We ran PBEsol on GaCuC4PN3 in R3m and found that its formation energy is 0.54 eV/atom.
When TiP4 in C2/m is calculated with HSE06 (remark: doubtful: it includes the strain energy of another functional's geometry), the formation energy is -0.43 eV/atom.
We ran r2SCAN on Au3VS3Se in R3m and found that its formation energy is -0.32 eV/atom.
We ran rSCAN on Cd4SSe2Te in R3m (remark: doubtful: it includes the strain energy of another functional's geometry) and found that its formation energy is -0.56 eV/atom.
We ran r2SCAN on Al2NiPtTi2 in P-6m2 and found that its formation energy is -0.73 eV/atom.
When AuMoHf2 in Fm-3m is calculated with PBEsol, the formation energy is -0.29 eV/atom.
When PtZrBa in P4/nmm is calculated with MACE-MPA-0 (machine-learned potential), the formation energy is -0.64 eV/atom.
When BiGaMg2O6 in R3 is calculated with rSCAN (remark: doubtful: it includes the strain energy of another functional's geometry), the formation energy is -2.10 eV/atom.
We ran r²SCAN+rVV10 on Nb5TaZr2Se12 in P1 (remark: doubtful: it includes the strain energy of another functional's geometry) and found that its formation energy is -1.02 eV/atom.
When In3MgSr2 in Cm is calculated with BLYP (remark: doubtful: it includes the strain energy of another functional's geometry), the formation energy is -0.42 eV/atom.
We ran SevenNet-0 (machine-learned potential) on ScSbS2 in C2/c and found that its formation energy is -1.22 eV/atom.
We ran HSE06 on PtPdEuCaGe6 in Amm2 and found that its formation energy is -0.61 eV/atom.
When Ba2ZnGe in R3m is calculated with r²SCAN+rVV10, the formation energy is -0.46 eV/atom.
We ran PET-MAD-S 1.6 (machine-learned potential) on ScKFr2Br2Cl4 in I4/mmm and found that its formation energy is -2.33 eV/atom.
We ran MS1 on Ag2BaSiSe4 in I-42m and found that its formation energy is -0.81 eV/atom.
When Pt5PdTa4 in Amm2 is calculated with MACE-MPA-0 (machine-learned potential), the formation energy is -0.59 eV/atom.
When BaSrOsH6 in F-43m is calculated with r2SCAN, the formation energy is -0.66 eV/atom.
When ZnCuTi in P4mm is calculated with SOGGA, the formation energy is -0.10 eV/atom.
When CdBeSi2P4 in I-4 is calculated with r²SCAN+D3(BJ), the formation energy is -0.32 eV/atom.
We ran BLYP on AlNiP in F-43m and found that its formation energy is -0.50 eV/atom.
When BaPtZnAl2 in I4mm is calculated with HSE06, the formation energy is -0.61 eV/atom.
When GaInAg2 in P4/mmm is calculated with HSE06, the formation energy is 0.02 eV/atom.
We ran HSE06 on Au2PtBa3Sb3 in R32 and found that its formation energy is -1.06 eV/atom.
When SrGeBr6 in Fm-3m is calculated with HSE06, the formation energy is -1.04 eV/atom.